Computed values

amorphous In-Ga-Zn oxide (In:Ga:Zn = 3:1:1), In atom (with a share of the trapped electrons; neighbours O at 2.15, 2.20, 2.24, 2.27 and 2.44 Å; nearest metal In at 2.93 Å; 1.95 Å from the defect) at an O vacancy (charge 0; the missing O was bonded to 3 In and 1 Zn; nearest metals In at 2.0 Å, In at 2.1 Å, Zn at 2.5 Å, In at 2.7 Å and Zn at 2.9 Å)
functional: HSE06 on r²SCAN geometries
remark: such values missed their lab check, which had only other elements; a learned potential made the glass; it may ionize in a larger cell
quadrupole coupling C_Q of ¹¹⁵In: -120 MHz
field-gradient asymmetry η: 0.79

a-InGaZnO (In:Ga:Zn = 2:3:1), In atom (bonded to 5 O; 3.33 Å from the defect) at an O vacancy (charge 0; the missing O was bonded to 1 In and 2 Ga; nearest metals In at 1.3 Å, Ga at 1.8 Å, Ga at 2.4 Å, In at 3.3 Å and Zn at 3.5 Å)
functional: r2SCAN meta-GGA
remark: such values missed their lab check, which had only other elements; a learned potential made the glass; the sign means little, as η is near 1
quadrupole coupling C_Q of ¹¹⁵In: 190 MHz
field-gradient asymmetry η: 0.93

a-InGaO (In:Ga = 1:1), In atom (bonded to 6 O at 2.10 to 2.38 Å), defect-free, melt-quenched sample 5
functional: r²SCAN with semicore states
remark: such values missed their lab check, which had only other elements; a learned potential made the glass
quadrupole coupling C_Q of ¹¹⁵In: 194 MHz

a-InGaZnO (In:Ga:Zn = 5:1:6), In atom (bonded to 6 O; 3.68 Å from the defect) at an O vacancy holding one H (charge -1; as H on metal; the missing O was bonded to 2 In and 1 Ga; nearest metals Ga at 1.6 Å, In at 1.7 Å, In at 2.4 Å, Zn at 3.3 Å and Zn at 3.7 Å)
functional: r2SCAN meta-GGA
remark: such values missed their lab check, which had only other elements; a learned potential made the glass; it may ionize in a larger cell; metals trap two of the electrons, and in HSE06 such forms are almost never as stable as charge +1
quadrupole coupling C_Q of ¹¹⁵In: -206 MHz
field-gradient asymmetry η: 0.59

a-InZnO (In:Zn = 2:1), In atom (neighbours O at 2.11, 2.12, 2.21 and 2.22 Å; H at 1.79 Å; nearest metal In at 3.24 Å; 1.79 Å from the defect) at an O vacancy holding two H (charge +2; as one H on metal and a hydroxyl; the missing O was bonded to 4 In; nearest metals In at 1.9 Å, In at 2.4 Å, In at 2.5 Å, In at 2.9 Å and Zn at 3.5 Å)
functional: r2SCAN meta-GGA
remark: such values missed their lab check, which had only other elements; a learned potential made the glass
quadrupole coupling C_Q of ¹¹⁵In: 211 MHz
field-gradient asymmetry η: 0.85

In₂O₃ in the amorphous state, In atom (bonded to 6 O; 2.54 Å from the defect) at interstitial H (charge +1; as a hydroxyl; nearest metals In at 2.5 Å, In at 2.6 Å, In at 2.7 Å, In at 2.8 Å and In at 2.9 Å)
functional: r2SCAN meta-GGA
remark: such values missed their lab check, which had only other elements; a learned potential made the glass
quadrupole coupling C_Q of ¹¹⁵In: 154 MHz
field-gradient asymmetry η: 0.41

a-InGaZnO (In:Ga:Zn = 1:1:2), In atom (bonded to 6 O; 3.28 Å from the defect) at interstitial H (charge +1; as a hydroxyl; nearest metals Zn at 2.4 Å, In at 2.6 Å, In at 2.7 Å, Zn at 2.9 Å and Zn at 3.0 Å)
functional: LAK on r²SCAN geometries
remark: such values missed their lab check, which had only other elements; a learned potential made the glass
quadrupole coupling C_Q of ¹¹⁵In: -162 MHz

a-InGaZnO (In:Ga:Zn = 2:1:3), In atom (bonded to 6 O at 2.12 to 2.32 Å), defect-free, melt-quenched sample 7
functional: LAK on r²SCAN geometries
remark: such values missed their lab check, which had only other elements; a learned potential made the glass
quadrupole coupling C_Q of ¹¹⁵In: 81 MHz

a-InGaZnO (In:Ga:Zn = 10:1:1), In atom (bonded to 6 O at 2.12 to 2.50 Å) (the higher in coupling of 2 such), defect-free, melt-quenched sample 6
functional: r²SCAN with semicore states
remark: such values missed their lab check, which had only other elements; a learned potential made the glass
quadrupole coupling C_Q of ¹¹⁵In: 165 MHz

a-InGaO (In:Ga = 2:1), In atom (bonded to 5 O; 2.77 Å from the defect) at interstitial H (charge +1; as a hydroxyl; nearest metals Ga at 2.6 Å, In at 2.7 Å, In at 2.8 Å, In at 2.8 Å and Ga at 3.1 Å)
functional: LAK on r²SCAN geometries
remark: such values missed their lab check, which had only other elements; a learned potential made the glass
quadrupole coupling C_Q of ¹¹⁵In: 107 MHz

a-InGaZnO (In:Ga:Zn = 2:1:2), In atom (bonded to 5 O at 2.08 to 2.19 Å), defect-free, melt-quenched sample 6
functional: r²SCAN with semicore states
remark: such values missed their lab check, which had only other elements; a learned potential made the glass
quadrupole coupling C_Q of ¹¹⁵In: -60 MHz

amorphous In-Ga oxide (In:Ga = 1:2), In atom (with a share of the trapped electrons; neighbours O at 2.09, 2.13, 2.15, 2.59 and 2.64 Å; nearest metal Ga at 2.57 Å; 3.07 Å from the defect) at an O vacancy holding one H (charge -1; as H on metal; the missing O was bonded to 1 In and 3 Ga; nearest metals Ga at 1.4 Å, Ga at 2.0 Å, Ga at 2.3 Å, In at 3.1 Å and Ga at 3.3 Å)
functional: r2SCAN meta-GGA
remark: such values missed their lab check, which had only other elements; a learned potential made the glass; metals trap two of the electrons, and in HSE06 such forms are almost never as stable as charge +1
quadrupole coupling C_Q of ¹¹⁵In: 380 MHz
field-gradient asymmetry η: 0.54